Computed values

| compound | symmetry | functional | energy of mixing ΔE$_{mix}$ (reference states: Rb$_2$KNb$_3$O$_9$ and Rb$_2$KTa$_3$O$_9$, both in space group P3m1) [meV atom⁻¹] |
|---|---|---|---|
| KNbO9Rb2Ta2 | P3m1, No. 156 | HSE06 | 3.434 |